SiCl4 on the clean rutile TiO2(110) surface, molecular adsorption, coverage 0.87 nm⁻² by r2SCAN+rVV10 (remark: not checked against measurements; depends on the slab's thickness; at best metastable, as a reacted form is lower in r2SCAN+rVV10) → adsorption energy (negative if bound) -0.73 eV